Computed values

Calculations on the aqueous reaction CH3C(O)OOH + Si(OH)2(GeH3)2 → CH3COOH + Si(OH)2(GeH3)(OGeH3) (undissociated molecules at 1 mol/L in pure water, no explicit solvent) with LC-ωPBE-D3(BJ)/SMD//B3LYP-D4 (remark: checked against only a few measurements) yield a ΔG at 25 °C of -467.8 kJ/mol.

Calculations on the aqueous reaction HF + H9N3O2Si3 (SMILES O[Si]1(O)N[SiH2]N[SiH2]N1) → SiF(OH)2(NHSiH2NHSiH2NH2) (1 M in pure H2O, no dissociation, no explicit solvent waters) with DLPNO-CCSD(T)/CBS//B3LYP-D4 plus ωB97M-V/SMD solvation (remark: checked against only a few measurements; the continuum hydrates HF too weakly) yield a ΔG at 25 °C of -67.3 kJ/mol.

Calculations on the reaction Br₂ + SiH₂(SiH₃)₂ → SiH₃Br + SiH₂Br(SiH₃) in aqueous solution (1 M in pure H2O, no dissociation, no explicit solvent waters) with ωB97M-V/SMD//B3LYP-D4 (remark: checked against only a few measurements) yield a ΔG at 25 °C of -273.4 kJ/mol and an electronic reaction energy of -274.1 kJ/mol.

With ωB97M-V/C-PCM//B3LYP-D4, we obtain for the reaction between H₂O and In(OH)₂(OInF₂(H₂O))(H₂O) in water yielding InF₂(OH)(H₂O) and In(OH)₃(H₂O) (1 M in pure H2O, no dissociation, no explicit solvent waters) (remark: checked against only a few measurements) a ΔG at 25 °C of 45.8 kJ/mol.

Calculations on the reaction H₃PO₄ + Sn(OH)₃(NHSn(OH)₃) → Sn(OH)₃(OP(O)(OH)₂) + Sn(OH)₃(NH₂) in aqueous solution (1 M in pure H2O, no dissociation, no explicit solvent waters) with DLPNO-CCSD(T)/CBS//B3LYP-D4 plus ωB97M-V/SMD solvation (remark: checked against only a few measurements) yield a ΔG at 25 °C of -19.3 kJ/mol.

With DLPNO-CCSD(T)/CBS//B3LYP-D4 plus ωB97M-V/SMD solvation, we obtain for the aqueous reaction H2O + Y(OH)2(OY(OH)2(H2O))(H2O) → Y(OH)3(H2O) + Y(OH)3(H2O) (1 M in pure H2O, no dissociation, no explicit solvent waters) (remark: checked against only a few measurements) a ΔG at 25 °C of 42.8 kJ/mol.